Computed values

BaLa3, (11-20) film, about 11 Å thick, with Eu for the outermost Ba; PBEsol; total magnetic moment per atom 0.64 μB per atom
U3Fe2PtGa3 in P-6, hexagonal; PBEsol+SOC; total magnetic moment per atom 0.24 μB per atom